DFT results

pristine W(110), ordered monolayer of the alkyne C20H38 (R-C≡CH → RCC* + ½ H2, R = octadecyl), 4.72 molecules per nm², 1 per cell by rev-vdW-DF2 (remark: not checked against measurements) → monolayer formation energy per molecule from the uncoated substrate and the vapor (negative values favorable) -5.16 eV, area-normalised energy of reaction between the uncoated substrate and the vapour (negative when exothermic) -24.4 eV/nm², work function of the bare surface 5.07 eV
bare monoclinic ZrO2(-111), ordered monolayer of the amine C12H27N (R-NH2 → RNH2*, R = dodecyl), 2.25 molecules per nm², 1 per cell by r²SCAN+rVV10 on rev-vdW-DF2 geometries (remark: not checked against measurements) → monolayer formation energy per molecule from the uncoated substrate and the vapor (negative values favorable) -2.35 eV
pristine Cu(100), ordered monolayer of the alkyne C10H18 (R-C≡CH → RCC* + ½ H2, R = octyl), 3.94 molecules per nm², 1 per cell by BEEF-vdW on rev-vdW-DF2 geometries (remark: not checked against measurements) → monolayer formation energy per molecule from the uncoated substrate and the vapor (negative values favorable) -0.99 eV, work function of the bare surface 4.77 eV
bare TiN(100), ordered monolayer of the phosphonic acid C10H6F17O3P (R-PO(OH)2 → RPO3* + H2, R = 1H,1H,2H,2H-perfluorodecyl), 2.8 molecules per nm², 1 per cell by r²SCAN+rVV10 on rev-vdW-DF2 geometries (remark: not checked against measurements) → monolayer formation energy per molecule from the uncoated substrate and the vapor (negative values favorable) -4.27 eV, work function of the bare surface 2.80 eV
TiO2 (anatase, (101) surface, no adsorbates), ordered monolayer of the thiol C4H10S (R-SH → RS* + H*, R = butyl, H* on a surface anion), 2.58 molecules per nm², 1 per cell by r²SCAN+rVV10 on rev-vdW-DF2 geometries (remark: not checked against measurements; protons moved, so the layer isn't quite the equation's product) → monolayer formation energy per molecule from the uncoated substrate and the vapor (negative values favorable) -1.19 eV
pristine Mo(110), ordered monolayer of the thiol C12H23F3S (R-SH → RS* + ½ H2, R = 12,12,12-trifluorododecyl), 3.58 molecules per nm², 1 per cell by rev-vdW-DF2 (remark: not checked against measurements) → monolayer formation energy per molecule from the uncoated substrate and the vapor (negative values favorable) -3.48 eV, area-normalised energy of reaction between the uncoated substrate and the vapour (negative when exothermic) -12.5 eV/nm², work function of the bare surface 4.82 eV
pristine Ru(0001), ordered monolayer of the carboxylic acid C9H18O2 (R-COOH → RCOO* + ½ H2, R = octyl), 3.97 molecules per nm², 1 per cell by rev-vdW-DF2 (remark: not checked against measurements) → monolayer formation energy per molecule from the uncoated substrate and the vapor (negative values favorable) -1.90 eV, area-normalised energy of reaction between the uncoated substrate and the vapour (negative when exothermic) -7.6 eV/nm², work function of the bare surface 5.35 eV
pristine Pt(111), ordered monolayer of the thiol C4H10S (R-SH → RS* + ½ H2, R = butyl), 4.28 molecules per nm², 2 per cell by BEEF-vdW on rev-vdW-DF2 geometries (remark: not checked against measurements) → monolayer formation energy per molecule from the uncoated substrate and the vapor (negative values favorable) -1.25 eV, work function of the bare surface 5.92 eV
uncoated Cu2O(111) substrate, ordered monolayer of the phosphonic acid C18H39O3P (R-PO(OH)2 → RPO3H* + H*, R = octadecyl, H* on a surface anion), 3.23 molecules per nm², 1 per cell by BEEF-vdW on rev-vdW-DF2 geometries (remark: not checked against measurements; a non-stoichiometric surface may be more stable; includes a rearrangement of the surface) → monolayer formation energy per molecule from the uncoated substrate and the vapor (negative values favorable) -3.18 eV
bare m-WO3(001) surface, ordered monolayer of the thiol C11H24S (R-SH → RS* + H*, R = undecyl, H* on a surface anion), 1.84 molecules per nm², 1 per cell by r²SCAN+rVV10 on rev-vdW-DF2 geometries (remark: not checked against measurements; protons moved, so the layer isn't quite the equation's product) → monolayer formation energy per molecule from the uncoated substrate and the vapor (negative values favorable) -1.75 eV
hydroxylated (0001) surface of α-quartz SiO2 (geminal silanols, 9.7 OH/nm²), ordered monolayer of the silanetriol C12H28O3Si (O-H* + R-Si(OH)3 → O-Si(OH)2R* + H2O, R = dodecyl), 3.25 molecules per nm², 2 per cell by optB88-vdW on rev-vdW-DF2 geometries (remark: not checked against measurements; the silanes aren't cross-linked) → monolayer formation energy per molecule from the uncoated substrate and the vapor (negative values favorable) -1.72 eV
4H-SiC(0001), with one OH on each top Si atom, ordered monolayer of the silanetriol C18H40O3Si (O-H* + R-Si(OH)3 → O-Si(OH)2R* + H2O, R = octadecyl), 3.49 molecules per nm², 2 per cell by r²SCAN+rVV10 on rev-vdW-DF2 geometries (remark: not checked against measurements; on the hexagonally stacked one of this polytype's two terraces; the silanes aren't cross-linked; a proton has passed between the heads, so the equation gives their average form) → monolayer formation energy per molecule from the uncoated substrate and the vapor (negative values favorable) -1.94 eV
bare m-HfO2(-111) surface, ordered monolayer of the phosphonic acid C4H11O3P (R-PO(OH)2 → RPO3H* + H*, R = butyl, H* on a surface anion), 4.58 molecules per nm², 2 per cell by BEEF-vdW on rev-vdW-DF2 geometries (remark: not checked against measurements; a proton has passed between the heads, so the equation gives their average form) → monolayer formation energy per molecule from the uncoated substrate and the vapor (negative values favorable) -2.30 eV
bare wurtzite ZnO(10-10), ordered monolayer of the thiol C8H18S (R-SH → RS* + H*, R = octyl, H* on a surface anion), 2.98 molecules per nm², 1 per cell by BEEF-vdW on rev-vdW-DF2 geometries (remark: not checked against measurements) → monolayer formation energy per molecule from the uncoated substrate and the vapor (negative values favorable) -2.21 eV
pristine Co(0001), ordered monolayer of the alkyne C6H10 (R-C≡CH → RCC* + ½ H2, R = butyl), 3.81 molecules per nm², 1 per cell by BEEF-vdW on rev-vdW-DF2 geometries (remark: not checked against measurements) → monolayer formation energy per molecule from the uncoated substrate and the vapor (negative values favorable) -1.54 eV, work function of the bare surface 5.13 eV
pristine Au(111), ordered monolayer of the phosphonic acid C8H19O3P (R-PO(OH)2 → RPO3* + H2, R = octyl), 3.43 molecules per nm², 1 per cell by BEEF-vdW on rev-vdW-DF2 geometries (remark: not checked against measurements; without the herringbone reconstruction) → monolayer formation energy per molecule from the uncoated substrate and the vapor (negative values favorable) 1.12 eV, work function of the bare surface 5.37 eV
α-Al2O3 (surface orientation (0001), no adsorbates), ordered monolayer of the phosphonic acid C11H25O3P (R-PO(OH)2 → RPO3H* + H*, R = undecyl, H* on a surface anion), 5.11 molecules per nm², 1 per cell by BEEF-vdW on rev-vdW-DF2 geometries (remark: not checked against measurements; protons moved, so the layer isn't quite the equation's product; includes a rearrangement of the surface) → monolayer formation energy per molecule from the uncoated substrate and the vapor (negative values favorable) -3.34 eV
uncoated GaN(10-10) substrate, ordered monolayer of the thiol C8H18S (R-SH → RS* + H*, R = octyl, H* on a surface anion), 3.04 molecules per nm², 1 per cell by r²SCAN+rVV10 on rev-vdW-DF2 geometries (remark: not checked against measurements) → monolayer formation energy per molecule from the uncoated substrate and the vapor (negative values favorable) -3.59 eV
(2×1) phase of H on Si(100) with all dimers doubly occupied (one H per dimer atom), ordered monolayer of the alkene C14H28 (Si-H* + R-CH=CH2 → Si-CH2CH2R*, R = dodecyl), 3.38 molecules per nm², 2 per cell by optB88-vdW on rev-vdW-DF2 geometries (remark: not checked against measurements) → monolayer formation energy per molecule from the uncoated substrate and the vapor (negative values favorable) -2.81 eV